Simulation summary

We ran r²SCAN on monoclinic Ba₃Sr₂CaO₆ in C2/m, no. 12 (at 300 K) and found that its 50% thermal conductivity accumulation frequency is 55 1/cm and its 90% thermal conductivity accumulation frequency is 245 1/cm.

When rhombohedral Cu₃TeS₃Cl in R3m, no. 160 (at 300 K) is calculated with r²SCAN, the 50% thermal conductivity accumulation frequency is 27 1/cm and the 90% thermal conductivity accumulation frequency is 80 1/cm.

When tetragonal BaAu₂S₂ in I4₁/amd, no. 141 (at 300 K) is calculated with r²SCAN+rVV10, the 50% thermal conductivity accumulation frequency is 34 1/cm and the 90% thermal conductivity accumulation frequency is 72 1/cm.

We ran r²SCAN on monoclinic dicalcium diborate (Ca₂B₂O₅) in P2₁/c, no. 14 (at 600 K) and found that its 50% thermal conductivity accumulation frequency is 71 1/cm and its 90% thermal conductivity accumulation frequency is 215 1/cm.